Simulation summary

* CuAu-ordered AlAs2In (space group P-4m2), holes: HSE06 + SOC Seebeck coefficient at 300 K (doping 1e+18 per cm³) 368 μV/K, Seebeck coefficient at 300 K (doping 1e+19 per cm³) 208 μV/K, Seebeck coefficient at 300 K (doping 1e+20 per cm³) 108 μV/K, Seebeck coefficient at 300 K (doping 1e+21 per cm³) 40 μV/K
* MgO3Zn2 (space group Immm), negative charge carriers (e⁻): r2SCAN + SOC Seebeck coefficient at 300 K (doping 1e+18 per cm³) -324 μV/K, Seebeck coefficient at 300 K (doping 1e+19 per cm³) -144 μV/K, Seebeck coefficient at 300 K (doping 1e+20 per cm³) -38 μV/K